{"formula": "cubic BAs", "case": "tungsten interstitial (W_i)", "xc": "DD-RSH-CAM", "remark": "a lower state may be missing; this method missed its lab check", "lowest value of q among the stable charge states [e]": 0.00}